HISS + transition-state theory with a kT/h prefactor run on O vacancy near the interface of SiO2 on Si0.75Ge0.25(001) at the in-plane lattice constant of Si, 2.0 Å into the amorphous SiO2 from interface 1, total charge +1, reaction: among the atoms of Si-H-Si, a step that breaks Si-H and forms Si-Si and O-H (remark: one path at one site in one model; a more direct path may be much lower; not checked against measurements) finished: log10 of the zero-point-corrected forward rate per second (at 125 °C) = -24.2, log10 of the zero-point-corrected forward rate per second (at 400 °C) = -8.8
HSE06 + transition-state theory with a kT/h prefactor run on a Ge dangling bond (backed by three Ge) near the interface of GeO2 on Ge(001), 1.5 Å into the Ge from interface 2, total charge 0, reaction: Ge• + NH3 → Ge-NH2 + H (remark: one path at one site in one model; the bonds that change differ from those named; the released atom ends up bonded, not free; not checked against measurements) finished: log10 of the zero-point-corrected forward rate per second (at 125 °C) = -2.3, log10 of the zero-point-corrected forward rate per second (at 400 °C) = 4.1
RPBE + transition-state theory with a kT/h prefactor run on an O vacancy near the interface of amorphous HfO2 on amorphous SiO2 (model 2), 1.2 Å into the amorphous SiO2 from interface 1, total charge 0, reaction: Si-Si + H2O → Si-OH + H-Si (remark: one path at one site in one model; not checked against measurements) finished: log10 of the zero-point-corrected forward rate per second (at 125 °C) = -14.7, log10 of the zero-point-corrected forward rate per second (at 400 °C) = -3.2, log10 of the zero-point-corrected reverse rate per second (at 125 °C) = -9.3, log10 of the zero-point-corrected reverse rate per second (at 400 °C) = 0.0
HISS + transition-state theory with a kT/h prefactor run on near-interface indium dangling bond (backed by two phosphorus atoms and one oxygen atom) in a stack of HfO2 on indium-terminated InP(001), 0.9 Å into the InP from interface 2, the lower cation-terminated (001) face of InP against HfO2, total charge 0, reaction: In-H → bare In + H in a nearby bond (remark: one path at one site in one model; the bonds that change differ from those named; not checked against measurements) finished: log10 of the zero-point-corrected forward rate per second (at 125 °C) = -13.0, log10 of the zero-point-corrected forward rate per second (at 400 °C) = -2.2
r2SCAN + transition-state theory with a kT/h prefactor run on regular Si-O bond adjacent to the HfO2/Si(001) interface, 0.4 Å into the Si from interface 1, the upper (001) face of Si against HfO2, total charge 0, reaction: Si-O + H2O → Si-OH + H-O (remark: one path at one site in one model; the bonds that change differ from those named; not checked against measurements) finished: log10 of the zero-point-corrected forward rate per second (at 125 °C) = -4.9, log10 of the zero-point-corrected forward rate per second (at 400 °C) = 2.6, log10 of the zero-point-corrected reverse rate per second (at 125 °C) = 3.5, log10 of the zero-point-corrected reverse rate per second (at 400 °C) = 7.6
HISS + transition-state theory with a kT/h prefactor run on near-interface indium dangling bond (backed by two arsenic atoms and one oxygen atom) in a stack of Al2O3 on indium-terminated InAs(001), 0.7 Å into the InAs from interface 2, the lower cation-terminated (001) face of InAs against Al2O3, total charge +1, reaction: In-H + H in a bond of the channel → bare In + H2 (remark: one path at one site in one model; not checked against measurements) finished: log10 of the zero-point-corrected forward rate per second (at 125 °C) = 3.1, log10 of the zero-point-corrected forward rate per second (at 400 °C) = 7.4, log10 of the zero-point-corrected reverse rate per second (at 125 °C) = -5.8, log10 of the zero-point-corrected reverse rate per second (at 400 °C) = 2.1
r2SCAN + transition-state theory with a kT/h prefactor run on Si dangling bond with mixed back-bonding (two O, one Si) near SiO2-covered Si(001), model 2, 0.9 Å into the amorphous SiO2 from interface 1, total charge 0, reaction: Si-Cl + H2O → Si-OH + HCl (remark: one path at one site in one model; not checked against measurements) finished: log10 of the zero-point-corrected forward rate per second (at 125 °C) = -4.6, log10 of the zero-point-corrected forward rate per second (at 400 °C) = 2.8, log10 of the zero-point-corrected reverse rate per second (at 125 °C) = -8.7, log10 of the zero-point-corrected reverse rate per second (at 400 °C) = 0.4
HISS + transition-state theory with a kT/h prefactor run on regular Si-Si bond near the interface of SiO2 on relaxed Si0.5Ge0.5(001), 0.7 Å into the Si0.5Ge0.5 from interface 2, total charge 0, reaction: Si-Si + H2 → Si-H + H-Si (remark: one path at one site in one model; not checked against measurements) finished: log10 of the zero-point-corrected forward rate per second (at 125 °C) = -15.5, log10 of the zero-point-corrected forward rate per second (at 400 °C) = -3.7, log10 of the zero-point-corrected reverse rate per second (at 125 °C) = -3.2, log10 of the zero-point-corrected reverse rate per second (at 400 °C) = 3.6
r2SCAN+rVV10 + transition-state theory with a kT/h prefactor run on regular Al-O bond near the interface of an amorphous Al2O3 film on β-Ga2O3(-201), 1.1 Å into the amorphous Al2O3 from interface 2, total charge 0, reaction: Al-O + H2 → Al-H + H-O (remark: one path at one site in one model; not checked against measurements) finished: log10 of the zero-point-corrected forward rate per second (at 125 °C) = -2.1, log10 of the zero-point-corrected forward rate per second (at 400 °C) = 4.2
RPBE + transition-state theory with a kT/h prefactor run on regular Al–O bond near the interface between amorphous SiO2 and amorphous Al2O3 on top of it, 0.6 Å into the amorphous Al2O3 from interface 1, total charge 0, reaction: among the atoms of Al-O + HF, a step that breaks Al-O, Al-O, Al-F and O-H and forms Al-F, Al-F, O-H and O-H (remark: one path at one site in one model; a more direct path may be much lower; not checked against measurements) finished: log10 of the zero-point-corrected forward rate per second (at 125 °C) = -18.8, log10 of the zero-point-corrected forward rate per second (at 400 °C) = -5.6, log10 of the zero-point-corrected reverse rate per second (at 125 °C) = -18.0, log10 of the zero-point-corrected reverse rate per second (at 400 °C) = -5.2
r2SCAN + transition-state theory with a kT/h prefactor run on a Ge dangling bond (backed by three Ge) near the interface of SiO2 on Ge(001), 1.1 Å into the Ge from interface 2, total charge 0, reaction: Ge-H → bare Ge + H in a nearby bond (remark: one path at one site in one model; not checked against measurements) finished: log10 of the zero-point-corrected forward rate per second (at 125 °C) = -10.4, log10 of the zero-point-corrected forward rate per second (at 400 °C) = -0.6
HISS + transition-state theory with a kT/h prefactor run on Si DB backed by three C atoms near the 4H-SiC(11-20)/SiO2 interface, 0.8 Å into the 4H-SiC from interface 1, total charge +1, reaction: Si-H + H in a bond of the channel → bare Si + H2 (remark: one path at one site in one model; the bonds that change differ from those named; the H2 is bound to the site; may include a change elsewhere in the stack; the same calculation in HSE06 missed its lab check) finished: log10 of the zero-point-corrected forward rate per second (at 125 °C) = -1.3, log10 of the zero-point-corrected forward rate per second (at 400 °C) = 4.7, log10 of the zero-point-corrected reverse rate per second (at 125 °C) = 0.9, log10 of the zero-point-corrected reverse rate per second (at 400 °C) = 6.0
r2SCAN+rVV10 + transition-state theory with a kT/h prefactor run on a Si dangling bond (backed by three Si) near the interface of HfSiO4 on Si(001), 0.5 Å into the Si from interface 2, the lower (001) face of Si against HfSiO4, total charge 0, reaction: Si-H + H′2 → Si-H′ + HH′ (remark: one path at one site in one model; the same calculation in HSE06 missed its lab check) finished: log10 of the zero-point-corrected forward rate per second (at 125 °C) = -17.5, log10 of the zero-point-corrected forward rate per second (at 400 °C) = -4.8, log10 of the zero-point-corrected reverse rate per second (at 125 °C) = -17.7, log10 of the zero-point-corrected reverse rate per second (at 400 °C) = -5.0
HSE06+D3(BJ) + transition-state theory with a kT/h prefactor run on an S vacancy near the interface of amorphous SiO2 on monolayer MoS2, 1.5 Å into the monolayer MoS2 from interface 2, total charge +1, reaction: H in the S vacancy → the vacancy + H on a nearby anion (remark: one path at one site in one model; may include a change elsewhere in the stack; not checked against measurements) finished: log10 of the zero-point-corrected forward rate per second (at 125 °C) = -8.9, log10 of the zero-point-corrected forward rate per second (at 400 °C) = 0.2, log10 of the zero-point-corrected reverse rate per second (at 125 °C) = 1.0, log10 of the zero-point-corrected reverse rate per second (at 400 °C) = 6.1
RPBE + transition-state theory with a kT/h prefactor run on a Si dangling bond (backed by three N) near the interface of Si3N4 on GaN(1-100), 4.5 Å into the amorphous Si3N4 from interface 1, total charge 0, reaction: Si• + H2 → Si-H + H (remark: one path at one site in one model; the released atom ends up bonded, not free; not checked against measurements) finished: log10 of the zero-point-corrected forward rate per second (at 125 °C) = 8.7, log10 of the zero-point-corrected forward rate per second (at 400 °C) = 10.6
HISS + transition-state theory with a kT/h prefactor run on singly coordinated O bonded to one Al near the a-Al2O3/monolayer WSe2 interface, 1.1 Å into the amorphous Al2O3 from interface 2, total charge 0, reaction: O-H → bare O + H on a nearby anion (remark: one path at one site in one model; not checked against measurements) finished: log10 of the zero-point-corrected forward rate per second (at 125 °C) = 1.0, log10 of the zero-point-corrected forward rate per second (at 400 °C) = 6.1